First-principles data

[MACE-MPA-0 (machine-learned potential)] Sn4Ge4SeS7 (P1) (remark: doubtful: it includes the strain energy of another functional's geometry): alloy formation enthalpy from the P21/c parent compounds SnGeS2 and SnGeSe2 = 2.024 meV atom⁻¹